HfGa2Al3 in P-4m2, #115
functional: PET-OMAD-S (machine-learned potential)
volume: 17 Å³/atom

In2Ga2AsSb3 in P3m1
functional: GGA-PBEsol
volume: 30 Å³/atom

UCuGa in P6_3/mmc, #194
functional: PET-OMat-S (machine-learned potential)
volume: 18 Å³/atom

Ag5CuAu2 in Pmm2
functional: MACE-MPA-0 (machine-learned potential)
volume: 17 Å³/atom

AuBi2Sb in R-3m
functional: r²SCAN
volume: 28 Å³/atom

HfZr2AlN in Cmcm
functional: PET-OMAD-S (machine-learned potential)
volume: 17 Å³/atom

ZrPtNi4 in F-43m, #216
functional: HISS
volume: 12 Å³/atom

MnFe5PtCo in Amm2, #38
functional: GGA-PBEsol
volume: 12 Å³/atom

Si3CO8 in C2
functional: WC
volume: 14 Å³/atom

La5CoIn in P4/mmm
functional: GGA-PBEsol
volume: 28 Å³/atom

BaCdBiF in P4/nmm, #129
functional: SevenNet-l3i5+D3(BJ) (machine-learned potential)
volume: 27 Å³/atom

Li5Cu in Amm2
functional: GGA-PBEsol
volume: 16 Å³/atom